| crystal | symmetry | system | method | remark | result |
|---|---|---|---|---|---|
| HfAg₂Tl₂Te₄ | P4₂/mcm, #132 | - | r2SCAN+rVV10 | - | atomic volume 32.4 Å³/atom |
| Pd3Zn23 | P-6 | - | r2SCAN | - | E_f -0.18 eV per atom |
| ZnRh₂Ti | Fm-3m, #225 | - | r2SCAN | - | atomic volume 13.8 Å³/atom |
| Be₄SrO₅ | C2, #5 | - | HSEsol | - | calculated minimum direct energy gap 6.07 eV; density ρ 3.61 g/cc; decomposition energy ΔE_d (compound minus competing phases) 25 meV atom⁻¹ |
| Hf₂N₂Te | P-3m1, #164 | (0001) slab | r2SCAN+rVV10 | - | specific surface energy 0.89 J m-2 |
| Re₂O₅ (rhenium(V) oxide) | C2/c, #15 | nonmagnetic calculation | r2SCAN | - | E_f -1.65 eV per atom |
| ScCsTe₃ | Cc, #9 | - | r2SCAN+rVV10 | - | atomic volume 41.9 Å³/atom |
| La₂BaO₄ | R-3m, #166 | (0001) slab | r2SCAN+U | - | specific surface energy 0.79 J m-2 |
| MgSc2O4 | Fd-3m | (100) surface | r2SCAN | on (100), next to Mg and O | dissociative adsorption barrier of gas-phase H₂ (r2SCAN) 0.31 eV; r2SCAN H₂* dissociation barrier 0.44 eV; r2SCAN transition-state energy for H₂ dissociation 0.31 eV; r2SCAN final-state (FS) energy of H₂ split into neighbouring adsorbates 0.09 eV |
| K₂ZnSbS₄H | P-1, #2 | - | r2SCAN | - | net spin moment 0.00 μB/atom |
| AlGa₂NaAs₂Te₂ | P-4m2, #115 | - | r2SCAN+rVV10 | - | density ρ 4.45 g/cc; decomposition energy ΔE_d (compound minus competing phases) 69 meV atom⁻¹; energy of cohesion 3.32 eV per atom |
| Hf₆GaN₃ | P2₁/m, #11 | (10-1) slab | r2SCAN | - | specific surface energy 1.96 J m-2 |
| Nb₂NaKTe₄ | P2₁/m, #11 | - | r2SCAN+rVV10 | - | density ρ 5.92 g/cc; decomposition energy ΔE_d (compound minus competing phases) 58 meV atom⁻¹; energy of cohesion 3.96 eV per atom; electronic DOS g(E_F) 0.27 per eV per atom |
| AgTaO3 | R-3c | - | HSE06 | - | calculated minimum direct energy gap 3.55 eV |
| Ga₂PtNa | R-3m, #166 | - | r2SCAN+rVV10 | - | G 22 GPa; E 56 GPa |
| Cs2C2O4 | Pbam | - | r2SCAN | - | density ρ 3.92 g/cc; decomposition energy ΔE_d (compound minus competing phases) 31 meV atom⁻¹; energy of cohesion 5.16 eV per atom |